| Compound | System | Method | Remark | Cell length a [Å] |
|---|---|---|---|---|
| zinc blende GaN with Ti on 18.8% of the cation sites and compensating vacancies on 6.25% of the cation sites | stress-free, one quasi-random Ga36Ti9N48 cell | DFT (r2SCAN) | not checked against measurements | 4.523 |